First-principles data

formula	symmetry	case	theory	result
rhombohedral AlCu$_2$Co	R3m	-	DFT-PBEsol	lattice parameter a 2.604 Å; c-axis lattice parameter 24.10 Å; crystal density 7.497 g cm⁻³; average nearest-neighbor distance 2.475 Å; shortest interatomic distance 2.436 Å
CuPt-ordered InP$_{0.5}$As$_{0.5}$	R3m	$\mathrm{Mg_{In}}$ defect (next to 3 As and 1 P), 1 out of 14	DFT (r2SCAN)	lattice parameter a 4.225 Å; c-axis lattice parameter 20.90 Å; average distance from the dopant site to its 4 nearest neighbors 2.563 Å; volumetric strain based on volume per atom -0.573 %
monoclinic Ga$_9$Ir$_2$	Pc	$\mathrm{Ge_{Ga}}$ defect (site 4 of 9), 1 out of 36	DFT (r2SCAN)	lattice parameter a 6.441 Å; b 6.401 Å; c-axis lattice parameter 8.756 Å; average distance from the dopant site to its 12 nearest neighbors 2.907 Å; volumetric strain based on volume per atom -0.067 %
Sc2Zr2N3	-	(001) film, about 11 Å thick (on the ordered crystal's own axes)	DFT-PBEsol	lattice parameter a 3.212 Å; b 10.60 Å; average nearest-neighbor distance 2.148 Å; geometric thickness (center to center of the outermost atoms) 9.172 Å
SrCaRh2Ge2	P4mm	Sc substituting for Ca, 1 in 4	DFT (r2SCAN)	lattice parameter a 4.168 Å; c-axis lattice parameter 7.469 Å; average distance from the dopant site to its 8 nearest neighbors 2.850 Å; volumetric strain based on volume per atom -0.669 %
rhombohedral Rh$_4$TiMg$_3$	R$\bar{3}$m	-	DFT (r2SCAN)	lattice parameter a 4.365 Å; c-axis lattice parameter 21.25 Å
monoclinic Zn$_2$Ba$_2$PAsO	Cm	-	DFT (r2SCAN)	lattice parameter a 12.14 Å; b 4.074 Å; c-axis lattice parameter 7.426 Å; crystal density 5.647 g cm⁻³; average nearest-neighbor distance 2.387 Å; conventional unit-cell parameter β 122.4 deg
tetragonal NiTi$_2$B$_2$	P4/mbm	-	DFT (r2SCAN)	lattice parameter a 5.504 Å; c-axis lattice parameter 3.415 Å
tetragonal Zr$_3$GeO$_8$	I$\bar{4}$2m	$\mathrm{La_{Zr}}$ defect (4-fold site), 1 out of 6	DFT (r2SCAN)	lattice parameter a 5.135 Å; c-axis lattice parameter 10.57 Å; average distance from the dopant site to its 4 nearest neighbors 2.352 Å; volumetric strain based on volume per atom 5.424 %
rhombohedral Al$_3$Sc$_4$N$_7$	R3m	$\mathrm{C_{N}}$ defect (site 2 of 7), 4.76% C-doped	DFT (r2SCAN)	lattice parameter a 3.058 Å; c-axis lattice parameter 52.38 Å; average distance from the dopant site to its 6 nearest neighbors 2.226 Å; volumetric strain based on volume per atom 0.590 %
Pd5Ag2Te	I4mm	-	DFT (r2SCAN)	lattice parameter a 6.741 Å; c-axis lattice parameter 5.833 Å
rhombohedral V$_2$Ni$_2$SrO$_8$	R$\bar{3}$	$\mathrm{S_{O}}$ defect (4-fold site), 1 out of 32	DFT (r2SCAN)	lattice parameter a 4.977 Å; c-axis lattice parameter 22.19 Å; d$_{avg}$ (doped site to nearest atom) 2.107 Å; volumetric strain based on volume per atom 3.268 %
TiCo2Pt	P42/mmc	Sc substituting for Ti, 1 in 8	DFT-PBEsol	lattice parameter a 3.682 Å; c-axis lattice parameter 7.407 Å; average distance from the dopant site to its 12 nearest neighbors 2.655 Å; volumetric strain based on volume per atom 1.134 %
Ta2MoMn	P4/mmm	Zr substituting for Ta, 1 in 16	DFT (r2SCAN)	lattice parameter a 3.143 Å; c-axis lattice parameter 6.296 Å; average distance from the dopant site to its 14 nearest neighbors 2.931 Å; volumetric strain based on volume per atom 0.655 %
MgY2GeO6	R-3	-	DFT (r2SCAN)	lattice parameter a 5.422 Å; c-axis lattice parameter 12.88 Å
monoclinic RuBa$_2$O$_2$Se$_2$	C2/m	$\mathrm{As_{Se}}$ defect, 12.5% As-doped	DFT (r2SCAN)	lattice parameter a 12.31 Å; b 4.059 Å; c-axis lattice parameter 7.247 Å; volumetric strain based on volume per atom 0.597 %
orthorhombic RhZrAs	Pnma	$\mathrm{Cu_{Rh}}$ defect, 12.5% Cu-doped	DFT (r2SCAN)	lattice parameter a 6.634 Å; b 3.928 Å; c-axis lattice parameter 7.586 Å; average distance from the dopant site to its 12 nearest neighbors 2.841 Å; volumetric strain based on volume per atom -0.204 %
rhombohedral In$_3$Se	R$\bar{3}$m	$\mathrm{P_{Se}}$ defect, 1 out of 7	DFT (r2SCAN)	lattice parameter a 3.987 Å; c-axis lattice parameter 23.03 Å; average distance from the dopant site to its 6 nearest neighbors 2.751 Å; volumetric strain based on volume per atom -1.303 %
trigonal GaCu$_2$Ni$_3$	P$\bar{3}$m1	$\mathrm{Pt_{Cu}}$ defect, 1 out of 12	DFT-PBEsol	lattice parameter a 3.984 Å; c-axis lattice parameter 4.898 Å; average distance from the dopant site to its 14 nearest neighbors 2.632 Å; volumetric strain based on volume per atom 1.217 %
tetragonal AcSrO$_2$I	I4mm	$\mathrm{Br_{I}}$ defect, 1 out of 5	DFT (r2SCAN)	lattice parameter a 4.293 Å; c-axis lattice parameter 13.84 Å; average distance from the dopant site to its 22 nearest neighbors 4.065 Å; volumetric strain based on volume per atom -1.185 %
tetragonal Al$_3$CuAg$_2$W$_2$	P4mm	-	DFT (r2SCAN)	lattice parameter a 3.800 Å; c-axis lattice parameter 8.392 Å
cubic InCuPdRh	F$\bar{4}$3m	-	DFT (r2SCAN)	lattice parameter a 6.198 Å
tetragonal NiPt$_2$Cr	I$\bar{4}$m2	$\mathrm{Au_{Ni}}$ defect, 1 out of 8	DFT-PBEsol	lattice parameter a 3.735 Å; c-axis lattice parameter 7.704 Å; average distance from the dopant site to its 12 nearest neighbors 2.725 Å; volumetric strain based on volume per atom 1.755 %
orthorhombic AuMgBaGe$_2$	F222	-	DFT (r2SCAN)	lattice parameter a 6.416 Å; b 6.420 Å; c-axis lattice parameter 11.23 Å; crystal density 7.237 g cm⁻³; average nearest-neighbor distance 2.819 Å; average distance between Ge and its 5 nearest neighbours 2.699 Å